Simulation summary

When Fe_Rh in ScRhPtSn (I-4m2, #119) (1 in every 8 substituted) is calculated with r2SCAN+rVV10, the DOS within ~0.4 eV of EF is 0.402 states/eV per atom.